We ran mTASK on AgCuAl₂S₄ (silver copper aluminum sulfide) in I4̄2m and found that its average electron effective mass is 0.29 m₀.